DFT results

1. surface step HI* + F* → HF* + I* on an Ir(111) slab carrying 13.6 preadsorbed F atoms per nm², surface cell area 1.03 nm²: rev-vdW-DF2 (remark: this method missed its lab check on clean surfaces' barriers; an adsorbed state may be short-lived; the path may rise further; only an estimate, as no saddle converged; the top lies below the separated reactants or products) transition-state energy relative to the separately adsorbed reactants -0.08 eV